Simulation summary

DFT-r2SCAN predicts that the (112) ordered HfZnGe0.5Si0.5 surface in I4mm, #107 has a surface energy of 1.11 J/m².
DFT-r2SCAN predicts that the (2-1-11) Pt2Ge surface in P-3, #147 has a surface energy of 1.19 J/m².
DFT-r2SCAN predicts that the (100) In2Sr4N surface in I4_1/amd, #141 has a surface energy of 0.63 J/m².
r²SCAN+rVV10 predicts that the (10-1) Li3SiSe4 surface in P-1, #2 has a surface energy of 0.27 J/m².
r²SCAN+rVV10 predicts that the (10-10) surface of Ba2PtGe3 in P-62m has a surface energy of 0.64 J/m².
DFT-r2SCAN gives the (112) Co5Ge surface in P4/mmm, #123 a surface energy of 1.91 J/m².
DFT-r2SCAN gives the (001) surface of Co3Ni2Pt in C2/m a surface energy of 1.52 J/m².
DFT-r2SCAN gives the (110) VNbTa6P8 surface in Cmm2, #35 a surface energy of 2.37 J/m².
DFT-r2SCAN gives the (100) Cr3Si-type PtMo3 surface a surface energy of 2.89 J/m².
DFT-r2SCAN gives the (011) SnScAgSe4 surface in Imma, #74 a surface energy of 0.40 J/m².
r²SCAN+rVV10 predicts that the (100) cubic perovskite TaSrO3 surface has a surface energy of 1.37 J/m².
DFT-r2SCAN gives the (010) surface of YBiSc2(BO3)4 in P1 a surface energy of 0.84 J/m².
r²SCAN+rVV10 predicts that the (23-1) Al2Ga3Zn3CdCsTe3Se9 surface in P1, #1 (remark: perhaps lowered by a distortion) has a surface energy of 0.56 J/m².
DFT-r2SCAN gives the (10-11) Ta3AlAg3LaO12 surface in R-3c, #167 a surface energy of 1.12 J/m².
r²SCAN+rVV10 predicts that the (10-1) Ni2TaSe3 surface in P2_1/m, #11 has a surface energy of 0.19 J/m².
r²SCAN+rVV10 gives the (110) CuC12As4N12F31 surface in P1, #1 (remark: perhaps lowered by a distortion) a surface energy of 0.19 J/m².
DFT-r2SCAN predicts that the (10-17) AgYO2 surface in R-3m, #166 (remark: perhaps lowered by a distortion) has a surface energy of 0.97 J/m².
DFT-r2SCAN gives the (101) Ga5Fe2N7 surface in Imm2, #44 (remark: may be polar) a surface energy of 2.21 J/m².
DFT-r2SCAN gives the (102) surface of Zn2InTi2TaO10 in Pbcm a surface energy of 0.84 J/m².
DFT-r2SCAN predicts that the (20-21) Ta2AlN3 surface in P6_3/mmc, #194 has a surface energy of 2.73 J/m².
DFT-r2SCAN gives the (001) ThP2O7 surface in Pca2_1, #29 a surface energy of 0.77 J/m².
DFT-r2SCAN predicts that the (112) MoTl4O5 surface in I-4, #82 has a surface energy of 0.17 J/m².
DFT-r2SCAN gives the (101) Au2SmSi2 surface in I4/mmm, #139 a surface energy of 1.17 J/m².
DFT-r2SCAN gives the (112) Ga2PtCa surface in Cmcm, #63 a surface energy of 1.03 J/m².